| formula | space group | case | method | remark | formation energy for EF in the middle of the band gap [eV] | thermodynamically stable charge state at EF = E_VBM + Eg/2 [e] |
|---|---|---|---|---|---|---|
| In4AsP3 | P-43m | interstitial Ta, an ordered alloy, with the pure elements as reservoirs | r²SCAN+rVV10 with HSE06 band edges | a lower state may be missing; not checked against measurements | 3.32 | 2 |
| polar orthorhombic ZrO2 | - | P substitutional on O, on the 4a site with 3 Zr + 1 O neighbours at a mean 2.23 Å, with the pure elements as reservoirs | r²SCAN with HSE06 band edges | not checked against measurements | 7.56 | 3 |
| 1T-HfS2 | P-3m1 | F interstitial, with the pure elements as reservoirs | r²SCAN+rVV10 with HSE06 band edges | a lower state may be missing; not checked against measurements | -2.15 | -1 |
| zinc blende ZnSe | F-43m | H interstitial, with the pure elements as reservoirs | rev-vdW-DF2 with HSE06 band edges | not checked against measurements | 1.31 | 1 |